DFT results

Formula  Symmetry  Case  Functional  Remark  Result  measured
monoclinic Ir<sub>4</sub>YBiO<sub>12</sub>  C2/m, #12  -  r²SCAN  -  mean Bi–neighbor distance (6 nearest neighbors) 2.335 Å; mean Y–neighbor distance (6 nearest neighbors) 2.297 Å  -
trigonal CsCaInBr<sub>6</sub>  P312, #149  -  PBEsol  -  frequency of the lowest Γ-point optical mode (negative values denote imaginary frequencies) 21.05 cm^-1  -
orthorhombic ReCl<sub>2</sub>Br<sub>2</sub>  Immm, #71  Se<sub>Cl</sub>, site fraction 1/12  LDA  -  net magnetic moment of the simulation cell (spin only) 1.003 Bohr magnetons; maximum atom-resolved spin moment 0.810 Bohr magnetons  -
orthorhombic Co<sub>4</sub>PtNi  Pmm2, #25  V<sub>Pt</sub><sup>0</sup>, supercell size: 36 atoms  r²SCAN  -  average DOS within approximately ±0.4 eV of the Fermi level 0.910 states/eV per atom; spin polarisation of the electronic states near the Fermi level -68.54 %; net magnetic moment of the simulation cell (spin only) 50.27 Bohr magnetons; maximum atom-resolved spin moment 1.987 Bohr magnetons  -
orthorhombic barium chromate(VI)  Cmcm, #63  (001) surface, 4.0 Å thick layer  r²SCAN  -  calculated lowest direct bandgap 2.986 eV  bulk BaCrO4 (Pnma): band gap 2.63 eV
tetragonal UNI  P4/nmm, #129  sheet, thickness 1 layer  LDA+U  -  net magnetization 0.67 Bohr magnetons per atom  -
monoclinic ZrBr<sub>2</sub>I<sub>2</sub>  C2/c, #15  -  rev-vdW-DF2  -  calculated E<sub>gap</sub> 1.92 eV  -
monoclinic ordered Rb<sub>2</sub>Te<sub>0.5</sub>S<sub>0.5</sub>Se<sub>2</sub>  Cm, #8  -  HSE06  -  mean Rb–neighbor distance (7 nearest neighbors) 3.595 Å  -
Ba2AuO2F  R-3m  -  PBEsol  -  bulk modulus 47 GPa  -
hexagonal Ca<sub>2</sub>AgAuAs<sub>2</sub>  P-6m2, #187  -  MS0  -  average DOS within approximately ±0.2 eV of the Fermi level 0.034 states/eV per atom  -
Co<sub>2</sub>Ni<sub>3</sub>As<sub>2</sub>  -  (010) film, film thickness ~11 Å, plane indexed on the ordered lattice  LDA  -  net magnetization 0.22 Bohr magnetons per atom  -
trigonal ordered Sc<sub>0.5</sub>In<sub>0.5</sub>N(11-20)  P3m1, #156  3.6 Å thick layer  N12  doubtful: it includes the strain energy of another functional's geometry  surface energy σ 1.28 J/m^2  -